Computed values

According to ωB97M-V//ωB97X-D3(BJ), the loss of CO from Co(CF3)(CO)4 to give Co(CF3)(CO)3 in the gas phase (remark: not checked against measurements; a ground state's spin is unsure) has a dissociation energy at 0 K of 1.19 eV.

According to RPBE//r²SCAN+rVV10, the etch step CH3F(g) → CH (on 2 Al and 2 Ru) + F (on 1 Al) + 2 H (each on 1 Al and 2 Ru) (CH3F breaking its C-F bond) on pristine RuAl(110) surface (1.00 nm² cell) (remark: not checked against measurements; its electronic state is in doubt; other bonds change too; r2SCAN+rVV10's magnetism here may be an artefact; the saddle may be that of another motion) has an energy barrier from the adsorbed state of 0.64 eV, an energy of the transition state relative to the isolated reactants of 0.77 eV, a reverse barrier of 2.42 eV and a maximum energy climb along the reaction path, from any state to a later one of 0.77 eV.

According to LAK on r²SCAN geometries, an O atom (neighbours Ga at 1.78 Å (which has 3 O), In at 2.07 Å (6 O), In at 2.22 Å (6 O); H at 2.26 Å; 1.92 Å from the defect) at an O vacancy with one H 3.9 Å away (charge 0; as H on metal; the missing O was bonded to 1 In and 2 Ga; the metals nearest to the vacant site are Ga at 1.4 Å, In at 2.2 Å, In at 2.5 Å, In at 2.6 Å and In at 3.6 Å) in In-Ga-O in the amorphous phase (In:Ga at. ratio 3:1) (remark: not checked against measurements; a learned potential made the glass; this form is never the stable one in HSE06) has an isotropic hyperfine interaction constant of the ¹⁷O nucleus of -36.3 MHz, a ¹⁷O hyperfine tensor eigenvalue closest to zero of -17.7 MHz, an oxygen-17 principal hyperfine parameter A of intermediate magnitude of -18.4 MHz and a principal ¹⁷O hyperfine coupling constant of largest magnitude of -72.7 MHz.

According to r2SCAN, an Hf atom dissolved interstitially in amorphous HfO2 (charge +4, mean over cells) (remark: a learned potential made the glass) has a Bader charge of Hf in the initial-state minimum before the hop of 2.70 e, a total magnetization at the starting point of the migration path of 0.0 Bohr magnetons, a closest-atom distance from Hf at the starting site for migration of 2.01 Å and a glass strain energy at the initial minimum of the migration path of 7.53 eV.

According to DLPNO-CCSD(T)/CBS//B3LYP-D4 plus ωB97M-V/SMD solvation, the aqueous cleavage of the Si-O bond of Si(OH)F2-OSiH3 (a cluster model of SiO2) by OH⁻ (4 further explicit waters, etchant at 1 mol/L, associative path) (remark: this method missed its lab check; in ωB97M-V/SMD it lies below a neighboring minimum, so is no barrier from that side) has a ΔG(separated reactants → TS2) at 25 °C with 2 H transfers in TS2 of 20.7 kJ/mol.

According to r²SCAN ΔSCF on r²SCAN+rVV10 geometries, an S atom (bonded to H and C, and to Zn of the surface) of intact adsorbed EtSH on bare zinc-blende ZnS(110) (coverage 0.82 per nm²) (remark: its lab check passed, but had no case like this) has an EB(S 2p3/2) (adsorbate-free surface E_vac = 0, calibrated to one experimental line) of 169.15 eV, a binding energy offset of the sulfur 2p3/2 photoemission peak from the substrate's own peak of 2.06 eV, an initial-state contribution to the substrate-referenced sulfur 2p3/2 binding-energy shift of 1.04 eV and a relaxation contribution to the S 2p3/2 chemical shift with respect to the substrate peak of 1.02 eV.

According to r2SCAN, Pt replacing C in silicon carbodiimide nitride (Si2CN4) (Aea2) has a nearest-neighbor Pt-N distance (charge state +1) of 1.71 Å, a magnitude of the Pt displacement from its lattice site for defect charge +1 of 0.77 Å, a nearest-neighbor Pt-N distance (charge state 0) of 1.70 Å, a magnitude of the Pt displacement from its lattice site for defect charge 0 of 0.36 Å, a nearest-neighbor Pt-N distance (charge state -1) of 1.75 Å and a magnitude of the Pt displacement from its lattice site for defect charge -1 of 0.44 Å.

According to B3LYP-D4/C-PCM, Sc–O bond cleavage in Sc(OH)2(H2O)-OSc(OH)2(H2O) (a cluster model of Sc2O3) by H2O2 in aqueous solution with the reagent's O–O bond left intact (3 further explicit waters, etchant at 1 mol/L, a path on which the metal first binds the new group) (remark: this method missed its lab check; the metal has fewer neighbors than in many solids, so may react far more easily than its film; the metal may hold too few waters; ωB97M-V's barriers on metals are below measured ones; forms with a further bridge, which can be much lower, were left out) has a free energy difference at 25 °C between the two points that fix the ωB97M-V barrier (upper minus lower) of 44.9 kJ/mol.

At the RPBE on r²SCAN geometries level, Pd_{i} migration in tantalum hemicarbide (Ta2C) (P-3m1) (remark: not checked against measurements) shows a migration energy in the (001) plane of 3.34 eV, an upper bound on the 3D migration barrier of 3.66 eV and a formation energy of the highest transition state for Pd migration, referenced to bulk Pd of 8.87 eV.

According to a mean-field microkinetic model on RPBE//rev-vdW-DF2 (worse than guessing on published processes), thermal-mode ALD Ir on Ir(111) (precursor: Ir(CH2CHCH2)(CO)3, co-reactant: CH3OH) (doses: 10 Pa for 2 s then 100 Pa for 10 s, with 5 s purges) (remark: this model missed its lab check; the model has no sink for the precursor's carbon, so any that stays limits growth; no growth of Ir, with solid C favoured; that may be false, as this functional puts deposition too far uphill) has a net Ir growth per cycle at 100 °C of 0.00 atoms/nm².

At the PBEsol level, diffusion of the interstitial H along the Σ5 (310)[001] symmetric tilt grain boundary in L12 Al3Sc (remark: not checked against measurements) shows an energy barrier to migration along [001] of 0.32 eV, an energy barrier to migration along [1-30] of 0.78 eV, a migration barrier along the easiest direction, referenced to bulk of 0.12 eV and a migration barrier in the easiest direction minus the bulk's, plus the segregation energy of -0.59 eV.

According to r2SCAN, an O atom (bonded to 1 In, 1 Ga and 2 Zn; 2.92 Å from the defect) at an O vacancy holding one H (charge -1; as H on metal; the missing O was bonded to 1 In, 1 Ga and 1 Zn; nearest metals Ga at 1.7 Å, In at 2.2 Å, Zn at 2.4 Å, Zn at 3.1 Å and Zn at 3.2 Å) in non-crystalline In–Ga–Zn oxide with [In]:[Ga]:[Zn] = 1:1:2 (remark: not checked against measurements; a learned potential made the glass; it may ionize in a larger cell; metals trap two of the electrons, and in HSE06 such forms are almost never as stable as charge +1; without the cell's charged background, about 0.2 eV higher per unit of positive charge; with the core hole its sign may differ) has an initial-state contribution to the O 1s binding energy shift from the average over O atoms in the defect-free film of 0.19 eV and an initial-state contribution to the O 1s binding energy shift, referenced to the same atom with no defect present of -0.06 eV.

According to r2SCAN, an O atom (bonded to 1 In and 3 Zn; to 1 In and 2 Zn without the defect; 2.70 Å from the defect) at interstitial H (charge -1; as a hydroxyl; nearest metals Ga at 2.3 Å, Zn at 2.4 Å, Zn at 2.7 Å, In at 2.8 Å and Ga at 2.8 Å) in non-crystalline In–Ga–Zn oxide with [In]:[Ga]:[Zn] = 1:3:2 (remark: not checked against measurements; a learned potential made the glass; metals trap two of the electrons, and in HSE06 such forms are almost never as stable as charge +1; includes a lasting rearrangement of the glass; without the cell's charged background, about 0.2 eV higher per unit of positive charge; with the core hole its sign may differ) has an initial-state contribution to the O 1s binding energy shift from the average over O atoms in the defect-free film of 0.02 eV and an initial-state contribution to the O 1s binding energy shift, referenced to the same atom with no defect present of 0.41 eV.

According to HSE06 on r²SCAN geometries, a Zn atom (bonded to 4 O and 1 H; to 4 O without the defect; 1.90 Å from the defect) at interstitial H (charge -1; as H on metal; nearest metals In at 1.8 Å, Zn at 1.9 Å, Zn at 2.5 Å, Zn at 3.0 Å and Zn at 3.0 Å) in non-crystalline In–Ga–Zn oxide with [In]:[Ga]:[Zn] = 1:3:6 (remark: such values missed their lab check; a learned potential made the glass; usually not the lowest form at this charge) has a C_Q (e²qQ/h) of ⁶⁷Zn of 15.2 MHz.

At the PBEsol level, a CuInP2S6-type monolayer of CuLaP2Se6 (in a form that is antipolar, with alternate rows of cells reversed, on the polar form's lattice) (remark: not checked against measurements) shows a total energy referenced to the polar configuration of -259.00 meV per 10-atom cell.

At the r²SCAN on HSE06 geometries level, Li replacing Ga adjacent to Li in an interstitial position in gallium nitride (GaN) (charge +1, spin 1, about Cs symmetry, nucleus: Ga with 4 N at 1.91 to 2.00 Å and 1 Li at 2.48 Å, 2.0 Å from the atom with the most spin) shows a ⁶⁹Ga quadrupole coupling constant of 23.4 MHz and an atomic spin population (Voronoi partitioning) of -0.003 electrons.

According to harmonic transition-state theory on rev-vdW-DF2, the conversion of surface-bound Zn(C2H5)2 and WCl6 into surface-bound Zn(C2H5)2Cl and WCl5 on W(110) (remark: this method missed its lab check on barriers; only an estimate, as no saddle converged) has a log10 of the forward rate constant in site⁻¹ s⁻¹ at 200 °C and unit coverages of 5.9, a log10 of the forward rate constant in site⁻¹ s⁻¹ at 300 °C and unit coverages of 7.0 and a log10 of the forward rate constant in site⁻¹ s⁻¹ at 400 °C and unit coverages of 7.8.

According to ωB97M-V/SMD//B3LYP-D4, the first intermediate in the aqueous cleavage of the Si-Si bond of SiH(OSiH3)(SiH3)-SiH3 (a cluster model of silicon's native oxide) by HF2⁻ with NH4⁺ (3 further explicit waters, etchant at 1 mol/L, its parts already together, associative path; at this point: adduct) has a Wiberg bond index of the Si–Si bond to the leaving group of 0.97, an intrinsic atomic orbital partial charge on the central silicon atom of 0.66 e, a leaving Si atom charge (IAO) of 0.38 e and a Si-F WBO (newly formed bond) of 0.16.

At the r²SCAN+rVV10 level, the etch step *TaBr + *Br → TaBr2(g) (the Ta is an adatom, and takes Br from the terrace) on Ta(110) with 0.8 Br per nm² on its terrace (1.23 nm² cell) (remark: not checked against measurements; the open-shell product is less sure) shows an overall reaction energy to the desorbed products of 6.53 eV and an E_des of the gaseous product of 6.19 eV.

According to optB88-vdW on rev-vdW-DF2 geometries, an ordered monolayer of the carboxylic acid C19H38O2 (R-COOH → RCOO* + H*, R = octadecyl, H* on a surface anion) on clean β-Ga2O3 (010) surface (4.37 molecules per nm², 3 per cell) (remark: this kind of calculation missed its lab check; such changes were mostly too negative) has a work function shift relative to the uncoated surface, from the vacuum potential step in the absence of band bending of -1.08 eV.

According to r2SCAN, AlAs (F-43m) (under a constant hydrostatic pressure of 4 GPa, in tension along [100], other stresses relaxed, stress and strain counted from the hydrostatic state) has a σ_true at 1% tensile strain of 0.83 GPa, a σ_true at 2.5% tensile strain of 2.16 GPa, a σ_true at 5% tensile strain of 4.54 GPa, a σ_true at 7.5% tensile strain of 7.18 GPa, a σ_true at 10% tensile strain of 9.90 GPa and a σ_true at 12.5% tensile strain of 12.8 GPa.

At the PBEsol level, the band of the skeletal bend at Si bonded to four O (mixed with the skeletal bend at O bonded to C and Si; rock of CH3 bonded to C; the higher in wavenumber of 2 such; one mode per cell) at the reacting site after the step O-H* + Si(OEt)4 → O-Si(OEt)3* + EtOH on a-InGaZnO4 with 6.9 surface OH sites per nm² (1.2 nm² cell) (remark: such values missed their lab check in r2SCAN+rVV10; one small patch, and a learned potential made the glass; the product may have lower forms) shows a ν̃_harm of 474 cm-1.

At the r2SCAN level, the recoil ejection of Hf from the surface of hydroxylated monoclinic HfO2(001), with 7.6 bridging OH per nm², then modified (OH replaced by F: 5.7 per nm²) (kick along the outward normal to the Hf atom, which has 4 Hf-O and 2 Hf-F bonds to the surface and lies 1.16 Å below the highest atom, 1.06 nm² cell at 0 K) (remark: not checked against measurements) shows a neutral Hf removal energy at frozen geometry of 25.40 eV.

At the PW6B95-D3(BJ)//ωB97X-D3(BJ) level, the gas-phase protolysis Ta(NH2)2I3 + NH3 → Ta(NH2)3I2 + HI (remark: the same calculation in ωB97M-V missed its lab check on activation energies; the saddle lies below the separated products) shows an activation enthalpy ΔH‡ at 298 K for the singlet pathway from isolated reactants of 28.2 kJ/mol.

At the r2SCAN level, In in an interstitial position in ditantalum nitride (Ta2N) (P-31m) shows an In Bader charge of -0.80 e, a magnetic moment on the In atom of 0 Bohr magnetons, a V_rel of 25.9 Å3 and a nearest In–Ta separation of 2.48 Å.

According to TASK, substitutional C on the Si site near the SiO2/4H-SiC(11-20) interface (0.6 Å into the amorphous SiO2 from interface 2, at a site bonded to 1 C + 3 O) (remark: one site in one model; involves a charge that breaks a bond of the interface's own; its depth differs with its charge; the same calculation in HSE06 missed its lab check) has a defect level (-1/-2) above EV of 4H-SiC of 2.12 eV.

According to harmonic transition-state theory on rev-vdW-DF2, Ta(CH3)3Cl2* scission to Ta(CH2)(CH3)2Cl2* + H* on Si-terminated TaSi2 (10-12) precovered by 13.8 H nm⁻² (1.53 nm² cell) (remark: this method missed its lab check on clean surfaces' barriers; the surface itself rearranges; may be too fast, as any rise to the separated fragments isn't counted) has a 200 °C forward rate constant, log10(k/s⁻¹) of -6.8, a 300 °C forward rate constant, log10(k/s⁻¹) of -3.6, a 400 °C forward rate constant, log10(k/s⁻¹) of -1.3 and a log₁₀ of the reaction probability per gas-surface collision at 300 °C, without blocking by the layer of -16.4.

According to PBE0-D3(BJ)/SMD//B3LYP-D4, the aqueous cleavage of the Si-C bond of SiF3-CH2F (a cluster model of a low-k film, as made or after a plasma) by acid hydrolysis with H3O⁺ (3 further explicit waters, etchant at 1 mol/L, associative path) (remark: this method missed its lab check; probably too high, as the hydronium must stay beside the bond) has a Gibbs free energy of the reactant complex relative to the separated reactants at 25 °C of 37.0 kJ/mol, a relative free energy ΔG of the adduct IM1 at 25 °C (separated reactants taken as zero) of 45.5 kJ/mol, a ΔG(separated reactants → TS2) at 25 °C with 2 H transfers in TS2 of 51.8 kJ/mol, a ΔG(IM2) relative to isolated reactants (adduct, T = 25 °C) of 51.5 kJ/mol, a Gibbs energy of the third transition state relative to the separated reactants (Si-O forms, Si-C breaks and H transfer, 25 °C) of 164.2 kJ/mol and a free energy of the product complex with respect to the isolated reactants at 25 °C of -64.2 kJ/mol.

At the HSE06 level, Y replacing Zr adjacent to an O vacancy defect in HZO (HfZrO4) (Pc) (an ordered alloy, in its lowest form at each charge) (remark: not checked against measurements) shows a (0/+) defect level above the top of the valence band of 3.88 eV, a pressure coefficient of the (+1/0) charge transition level with respect to the valence band edge of -6 meV/GPa and a pressure derivative of the (+1/0) level depth below the conduction-band minimum of 17 meV/GPa.

At the HSE06-D3(BJ) on r²SCAN+rVV10 geometries level, one N atom on free-standing monolayer h-BN with a four-atom hole (one B and its three neighbours) (where it lands) (remark: bonds of the sheet break open) shows a total magnetic moment μ_tot (spin contribution) of 1 Bohr magnetons and a calculated electronic bandgap at the Gamma point (periodic sheet, 68 atoms) of 2.80 eV.

According to PBEsol at r²SCAN's lattice, a N-on-O antisite defect in sinoite (disilicon dinitride oxide) (charge +1, Cs symmetry) has a ⟨d(N–Si)⟩ over 2 Si neighbors of the defect N of 1.701 Å.

At the LAK on r²SCAN geometries level, an H atom (of a hydroxyl; nearest O at 0.985 and 2.55 Å; its O has Zn at 1.99 Å (which has 4 O), Zn at 2.02 Å (5 O), Zn at 2.08 Å (4 O)) at interstitial H (charge -1; as a hydroxyl; nearest metals In at 2.2 Å, Zn at 2.3 Å, Zn at 2.3 Å, Zn at 2.5 Å and Zn at 2.8 Å) in In-Zn-O in the amorphous phase (In:Zn at. ratio 1:1) (remark: such values missed their lab check, which had only other elements; a learned potential made the glass; it may ionize in a larger cell; metals trap two of the electrons, and in HSE06 such forms are almost never as stable as charge +1) shows a ²H quadrupolar coupling constant (C_Q) of 0.244 MHz and an electric field gradient asymmetry parameter of 0.02.